Simulation summary

| compound | symmetry | system | theory | remark | result |
|---|---|---|---|---|---|
| AuPTe | Cm | ε = +2.4% along [010], all other strain components zero | PBEsol | - | ⟨dNN⟩ 2.498 Å; shortest Au–X distance (X in the first shell) 2.474 Å; largest Au–ligand distance in the first coordination shell 3.140 Å |
| ordered HfCoSi0.5Ge1.5 | Amm2 | - | r2SCAN | - | average DOS within approximately ±0.2 eV of the Fermi level 0.414 states/eV per atom |
| VPd7 | I4/mmm | +2% biaxial strain in the (110) plane | r2SCAN | - | elastic strain energy 11.84 meV/atom; mean in-plane normal stress in the tension-positive convention 6.237 GPa |
| indium gallium aluminum arsenide InGa2Al3As6 | P3m1 | - | PET-OMat-S (machine-learned potential) | - | formation energy from the elements -0.37 eV per atom |
| In2Al5Sb6As | R3m | - | HSE06 | - | unit-cell edge length a 4.389 Å; unit cell dimension c 75.43 Å; mass per unit volume 4.632 g cm⁻³; ⟨dNN⟩ 2.666 Å; shortest As–X distance (X in the first shell) 2.621 Å; largest As–ligand distance in the first coordination shell 2.649 Å |
| GaAl4BP6 | P3m1 | - | GFN1-xTB (tight binding) | without LO-TO splitting | maximum zone-center phonon frequency (no LO-TO splitting) 638 cm⁻¹ |
| MgCdZn2O4 | R3m | +1% uniaxial strain along [0001] | r2SCAN | - | unit-cell edge length a 3.281 Å; unit cell dimension c 33.27 Å; mass per unit volume 5.326 g cm⁻³; ⟨dNN⟩ 1.991 Å; shortest Mg–X distance (X in the first shell) 1.967 Å; largest Mg–ligand distance in the first coordination shell 1.992 Å |
| InSb4Se7 | P-3m1 | with the lattice vectors of InSb4Te7 | MS2 | - | average DOS within approximately ±0.4 eV of the Fermi level 0.272 states/eV per atom |
| intermetallic Zr3Ru2Pt | P4/mmm | - | PBEsol+DMFT | - | largest paramagnetic-state d-shell local moment at long times 0.072 Bohr magnetons; largest instantaneous d-shell moment m_inst 1.485 Bohr magnetons; quasiparticle mass renormalisation 1.042 |
| lead tin sulfide PbSnS2 | Amm2 | - | r2SCAN+rVV10 | - | largest S–ligand distance in the first coordination shell 2.921 Å |
| aluminum phosphide Al13P2 | R-3m | - | HSE06 | doubtful: it includes the strain energy of another functional's geometry | formation energy from the elements 0.12 eV per atom |
| TaRh2Al | P4/mmm | - | PBEsol | - | K0 238 GPa |